Simulation summary

According to r²SCAN+rVV10 shifted to the HSE06 gap, trigonal Pb2RaBr6 in P-31m has a refractive index at long wavelengths of 1.97, an electronic permittivity of 3.90, a refractive index at 589 nm of 2.05, a birefringence at long wavelengths of 0.015, a birefringence at 589 nm of 0.018 and a Abbe number of 18.
According to r²SCAN+rVV10 shifted to the HSE06 gap, rhombohedral CdPbAg2Cl6 in R-3 has a refractive index at long wavelengths of 1.95, an electronic permittivity of 3.80, a refractive index at 589 nm of 2.00, a birefringence at long wavelengths of 0.018, a birefringence at 589 nm of 0.021 and a Abbe number of 25.
At the r²SCAN+rVV10 shifted to the HSE06 gap level, monoclinic GaZnKCl4 in P2_1/m shows a refractive index at long wavelengths of 1.82, an electronic permittivity of 3.32, a refractive index at 589 nm of 1.87, a birefringence at long wavelengths of 0.060, a birefringence at 589 nm of 0.068 and a Abbe number of 26.
According to r²SCAN shifted to the HSE06 gap, tetragonal LiSiBO4 in I-4 has a refractive index at long wavelengths of 1.59, an electronic permittivity of 2.53, a refractive index at 589 nm of 1.60, a birefringence at long wavelengths of 0.002, a birefringence at 589 nm of 0.002 and a Abbe number of 96.
At the r²SCAN+rVV10 shifted to the HSE06 gap level, monoclinic PbBaGeS4 in P2_1/m shows a refractive index at long wavelengths of 2.46, an electronic permittivity of 6.07, a refractive index at 589 nm of 2.60, a birefringence at long wavelengths of 0.079, a birefringence at 589 nm of 0.077 and a Abbe number of 14.
At the r²SCAN+rVV10 shifted to the HSE06 gap level, monoclinic PuCdLi2Cl8 in P2/m shows a refractive index at long wavelengths of 1.89, an electronic permittivity of 3.56, a refractive index at 589 nm of 2.01, a birefringence at long wavelengths of 0.107, a birefringence at 589 nm of 0.218 and an onset of direct absorption at 1 per μm of 2.28 eV.
At the r²SCAN shifted to the HSE06 gap level, triclinic ReNa4O5 in P-1 shows a refractive index at long wavelengths of 2.05, an electronic permittivity of 4.19, a refractive index at 589 nm of 1.68, a birefringence at long wavelengths of 0.137, a birefringence at 589 nm of 0.727 and an onset of direct absorption at 1 per μm of 1.71 eV.
According to r²SCAN shifted to the HSE06 gap, monoclinic K2CuFeC6N6 in C2/m has a refractive index at long wavelengths of 1.76, an electronic permittivity of 3.11, a refractive index at 589 nm of 1.81, a birefringence at long wavelengths of 0.104, a birefringence at 589 nm of 0.139 and a Abbe number of 18.
At the r²SCAN+rVV10 shifted to the HSE06 gap level, trigonal ReTlLiCl6 in P-31c shows a refractive index at long wavelengths of 1.94, an electronic permittivity of 3.75, a refractive index at 589 nm of 2.02, a birefringence at long wavelengths of 0.041, a birefringence at 589 nm of 0.054 and a Abbe number of 13.
At the r²SCAN shifted to the HSE06 gap level, SrLaCu2AmO6 in I4mm shows a refractive index at long wavelengths of 2.43, an electronic permittivity of 5.92, a refractive index at 589 nm of 2.74, a birefringence at long wavelengths of 0.467, a birefringence at 589 nm of 0.778 and an onset of direct absorption at 1 per μm of 2.47 eV.
According to r²SCAN+U+rVV10 shifted to the HSE06 gap, triclinic TiTl2RbBr6 in P-1 has a refractive index at long wavelengths of 1.95, an electronic permittivity of 3.79, a refractive index at 589 nm of 2.02, a birefringence at long wavelengths of 0.024, a birefringence at 589 nm of 0.033 and an onset of direct absorption at 1 per μm of 3.52 eV.
According to r²SCAN+rVV10 shifted to the HSE06 gap, monoclinic Zn2Rb2Se2S in C2/m has a refractive index at long wavelengths of 2.16, an electronic permittivity of 4.69, a refractive index at 589 nm of 2.28, a birefringence at long wavelengths of 0.074, a birefringence at 589 nm of 0.106 and a Abbe number of 13.
At the r²SCAN+rVV10 shifted to the HSE06 gap level, orthorhombic C8H8HgN4S2 in Fdd2 shows a refractive index at long wavelengths of 1.86, an electronic permittivity of 3.47, a refractive index at 589 nm of 1.91, a birefringence at long wavelengths of 0.131, a birefringence at 589 nm of 0.135 and a Abbe number of 23.
According to r²SCAN+rVV10 shifted to the HSE06 gap, TlPbAsF6 in P3 has a refractive index at long wavelengths of 1.82, an electronic permittivity of 3.32, a refractive index at 589 nm of 1.86, a birefringence at long wavelengths of 0.009, a birefringence at 589 nm of 0.004 and a Abbe number of 30.
According to r²SCAN+rVV10 shifted to the HSE06 gap, monoclinic ZrAg2Rb2Se2S2 in C2 has a refractive index at long wavelengths of 2.25, an electronic permittivity of 5.06, a refractive index at 589 nm of 2.39, a birefringence at long wavelengths of 0.049, a birefringence at 589 nm of 0.054 and a Abbe number of 11.
At the r²SCAN shifted to the HSE06 gap level, monoclinic BiRb2F7 in C2/c shows a refractive index at long wavelengths of 1.55, an electronic permittivity of 2.39, a refractive index at 589 nm of 1.56, a birefringence at long wavelengths of 0.040, a birefringence at 589 nm of 0.041 and a Abbe number of 38.
At the r²SCAN shifted to the HSE06 gap level, CaY2Ge4O12 in Cmme shows a refractive index at long wavelengths of 1.77, an electronic permittivity of 3.12, a refractive index at 589 nm of 1.79, a birefringence at long wavelengths of 0.018, a birefringence at 589 nm of 0.019 and a Abbe number of 50.
According to r²SCAN shifted to the HSE06 gap, cubic CdReLaH6 in F-43m has a refractive index at long wavelengths of 2.74, an electronic permittivity of 7.51, a refractive index at 589 nm of 3.01, a Abbe number of 6.7, an onset of direct absorption at 1 per μm of 3.01 eV and a computed onset above band gap of 0.36 eV.
According to r²SCAN+rVV10 shifted to the HSE06 gap, triclinic PtPbKBr6 in P1 has a refractive index at long wavelengths of 2.27, an electronic permittivity of 5.15, a refractive index at 589 nm of 2.46, a birefringence at long wavelengths of 0.099, a birefringence at 589 nm of 0.169 and an onset of direct absorption at 1 per μm of 1.69 eV.
At the r²SCAN+U shifted to the HSE06 gap level, triclinic Na2VSO4F3 in P-1 shows a refractive index at long wavelengths of 1.54, an electronic permittivity of 2.36, a refractive index at 589 nm of 1.55, a birefringence at long wavelengths of 0.039, a birefringence at 589 nm of 0.043 and a Abbe number of 61.
According to r²SCAN shifted to the HSE06 gap, orthorhombic TcMnCa2N4 in Pmmn has a refractive index at long wavelengths of 3.29, an electronic permittivity of 10.8, a refractive index at 589 nm of 3.28, a birefringence at long wavelengths of 0.288, a birefringence at 589 nm of 1.075 and an onset of direct absorption at 1 per μm of 1.21 eV.
At the r²SCAN shifted to the HSE06 gap level, rhombohedral SrHf4P6O24 in R-3 shows a refractive index at long wavelengths of 1.64, an electronic permittivity of 2.70, a refractive index at 589 nm of 1.66, a birefringence at long wavelengths of 0.013, a birefringence at 589 nm of 0.013 and a Abbe number of 60.
According to r²SCAN shifted to the HSE06 gap, triclinic PdLi4P2S8 in P-1 has a refractive index at long wavelengths of 2.19, an electronic permittivity of 4.78, a refractive index at 589 nm of 2.29, a birefringence at long wavelengths of 0.228, a birefringence at 589 nm of 0.290 and a Abbe number of 14.
At the r²SCAN+rVV10 shifted to the HSE06 gap level, triclinic C9H12Cl2N4 in P-1 shows a refractive index at long wavelengths of 1.72, an electronic permittivity of 2.97, a refractive index at 589 nm of 1.75, a birefringence at long wavelengths of 0.237, a birefringence at 589 nm of 0.261 and a Abbe number of 33.